Computed values

Formula; Space group; Case; Functional; ¹⁴N Fermi contact hyperfine constant [MHz]; Dipolar hyperfine coupling T of ¹⁴N (A∥ = A_iso + 2T) [MHz]; ¹⁴N quadrupole coupling constant e²qQ/h [MHz]; Site spin magnetisation (Voronoi-cell integration) [electrons]
beta-Si3N4; P63/m; silicon-site vacancy complexed with interstitial oxygen (V_Si–O_i), charge +3, spin 1/2, about C1 symmetry, nucleus: N with 1 O at 1.41 Å and 2 Si at 1.72 to 1.74 Å, 2.26 Å from the atom with the most spin; DD-PBE0 on HSE06 geometries; 5.60; 1.22; 7.92; 0.015